First-principles data

Formula; Symmetry; Case; Theory; Remark; Result; observed
W2RuNi; P4/mmm, no. 123; Ru-site Cu, 1 in 8; HSE06; -; density of states within about 0.4 eV of the Fermi level 0.431 states/eV per atom; -
SiGe; P-6m2; -; HSE06; -; "computed widest gap near the Fermi level 0.890 eV; computed gap between filled and empty levels 0.890 eV"; Si0.5Ge0.5 (alloy, amorphous): optical gap = 1.43 eV (film, hydrogenated a-Si,Ge:H, about 50 at.% Ge, magnetron sputtered, Tauc plot)
MnPt3Sb8; R-3; (0001) surface, 3.7 Å film; PBEsol; not the ground state; net magnetic moment 0.26 μB/atom; -
Sr3HfFe2O9; P-3m1, no. 164; neutral Sr vacancy defect (site 2 of 2), 45-atom cell, from the pure elements; r2SCAN; doubtful; formation energy 8.29 eV; -
CoPdAu2Sn4(010) surface; C2/m, no. 12; 10.3 Å film; MACE-MPA-0 (machine-learned potential); -; surface energy 0.79 J/m2; -
Sc3MnS4; Pm-3m, no. 221; -; r2SCAN; doubtful: the cell and its end members may not have kept one structure; energy of mixing from ScS and MnS in the Fm-3m structure -6.979 meV/atom; -
ordered In0.8Ga0.2P0.2Sb0.8(010) surface; Cm, no. 8; 6.7 Å film; HSE06; -; computed band gap 0.82 eV; -
NbFeRh6; P4/mmm, no. 123; Fe-site Ni, 1 in 4; PBEsol; -; "density of states within about 0.4 eV of the Fermi level 0.963 states/eV per atom; spin polarisation near the Fermi level 5.33 %; net spin moment of the cell 10.95 μB; largest spin moment on one atom 3.026 μB"; -
ordered ZnSe0.5Te0.5(010) surface; Cm, no. 8; 8.3 Å film; HSE06; -; "mean distance to the nearest neighbour 2.471 Å; distance between the film's outermost nuclei 6.891 Å; shortest distance between two atoms 2.401 Å"; -
CuAuSn; F-43m, no. 216; neutral antisite Au on the Cu sublattice, 24-atom cell; HSE06; -; density of states within about 0.4 eV of the Fermi level 0.290 states/eV per atom; -
Er3GaO; Pm-3m, no. 221; -; r2SCAN; -; volume 20.3 Å³/atom; -
HfPdZn2; F-43m, no. 216; -; r²SCAN+rVV10; doubtful: it includes the strain energy of another functional's geometry; formation energy -0.45 eV/atom; -